When a Mg atom occupying a Si lattice site adjacent to a B atom occupying a C lattice site in 4H-SiC in P6_3mc (4H polytype, -1 charge state, at the C site with 4 Si neighbors at 1.89 Å and the Si site with 4 C neighbors at 1.89–1.90 Å) is calculated with r2SCAN, the Bader atomic charge at a single Si site (distance to defect centre: 2.3 Å) is 2.58 e, the average partial charge from Bader analysis of 2 silicon atoms 2.4 Å away from the defect center is 2.60 e, the average partial charge from Bader analysis of 3 carbon atoms 2.6 Å away from the defect center is -2.72 e, the average partial charge from Bader analysis of 2 silicon atoms 3.3 Å away from the defect center is 2.74 e, the average partial charge from Bader analysis of 3 carbon atoms 3.8 Å away from the defect center is -2.67 e and the average partial charge from Bader analysis of 2 silicon atoms 3.8 Å away from the defect center is 2.75 e.